Crystal	Space group	Case	Theory	Result
trigonal AlB₃N₂As₂	P3m1	-	SCAN	D(E) averaged from about 0.2 eV below to about 0.2 eV above E_F 0.178 states/eV per atom
tetragonal Ge₃C	P4̄m2	+3.6% [100]/[001] shear strain	GFN1-xTB (tight binding)	D(E) averaged from about 0.2 eV below to about 0.2 eV above E_F 0.061 states/eV per atom; strain energy per atom 3.663 meV/atom; shear stress σ_s 1.785 GPa